Computed values

[G₀W₀@r²SCAN] Cs3O8ScV2 (P-3m1, #164), atoms: as cut: calculated E_g^G₀W₀ = 5.52 eV